DFT results

We ran DD-r2SCANH with spin-orbit coupling on RhOF (P21/c) and found that its E_g^dir − E_g (DD-r2SCANH) is 0.10 eV.
When Cs3AlO3 (P21/c) is calculated with DD-r2SCANH with spin-orbit coupling, the E_g^dir − E_g (DD-r2SCANH) is 0.00 eV.
We ran DD-r2SCANH on orthorhombic NaH2PO4 (Fdd2) and found that its E_g^dir − E_g (DD-r2SCANH) is 0.00 eV.
When monoclinic CaSiO2(OH)2 (Cc) is calculated with DD-r2SCANH, the E_g^dir − E_g (DD-r2SCANH) is 0.10 eV.
When Ba2LaBiO6 (Fm-3m) is calculated with DD-r2SCANH with spin-orbit coupling, the E_g^dir − E_g (DD-r2SCANH) is 0.45 eV.
We ran DD-r2SCANH with spin-orbit coupling on cubic TaNSe (P213) and found that its E_g^dir − E_g (DD-r2SCANH) is 0.72 eV.
When monoclinic Rb3NaPd2H4 (P21/m) is calculated with DD-r2SCANH with spin-orbit coupling, the E_g^dir − E_g (DD-r2SCANH) is 0.00 eV.
We ran DD-r2SCANH with spin-orbit coupling on trigonal CdSb2O6 (P-31m) and found that its E_g^dir − E_g (DD-r2SCANH) is 0.35 eV.
When hexagonal LuBiF6 (P-6) is calculated with DD-r2SCANH with spin-orbit coupling, the E_g^dir − E_g (DD-r2SCANH) is 0.39 eV.
We ran DD-r2SCANH with spin-orbit coupling on Ba3In2P4 (C2/c) and found that its E_g^dir − E_g (DD-r2SCANH) is 0.00 eV.
When monoclinic CsScH2As2O8 (P21/c) is calculated with DD-r2SCANH with spin-orbit coupling, the E_g^dir − E_g (DD-r2SCANH) is 0.00 eV.
When monoclinic BeSO4 (Pc) is calculated with DD-r2SCANH, the E_g^dir − E_g (DD-r2SCANH) is 0.18 eV.
We ran DD-r2SCANH with spin-orbit coupling on GaTaO4 (C2/m) and found that its E_g^dir − E_g (DD-r2SCANH) is 0.28 eV.
We ran DD-r2SCANH with spin-orbit coupling on trigonal Mg4Sb2O9 (P-3c1) and found that its E_g^dir − E_g (DD-r2SCANH) is 0.00 eV.
When monoclinic LiLuW2O8 (P2/c) is calculated with DD-r2SCANH with spin-orbit coupling, the E_g^dir − E_g (DD-r2SCANH) is 0.10 eV.
We ran DD-r2SCANH with spin-orbit coupling on hexagonal SrThF6 (P-6) and found that its E_g^dir − E_g (DD-r2SCANH) is 0.05 eV.